Calculated properties

DFT (r2SCAN) run on H diffusion along the Ru(0001)/N-terminated TiN(111) coincidence interface, commensurate 16:13 interface supercell, rotated 13.9°, TiN strained 0.3%/0.3% (remark: this method missed its lab check; an idealized interface) finished: H interstitial migration barrier along [2-1-10] = 0.67 eV, H interstitial migration barrier along [01-10] = 0.67 eV
DFT (PBEsol) run on diffusion of H within the plane of the Σ3 (112)/[1-10] symmetric tilt GB of FCC Al (remark: the same calculation in r2SCAN missed its lab check) finished: H interstitial migration barrier along [1-10] = 0.04 eV, H interstitial migration barrier along [11-1] = 0.19 eV